Computed values

SrRh<sub>2</sub>Bi<sub>2</sub> (102) (space group P4/nmm); r²SCAN; surface energy 0.75 J m-2
Y2PtO5 (space group C2/m), (310) surface; GGA-PBEsol (remark: may be polar); surface energy 1.32 J m-2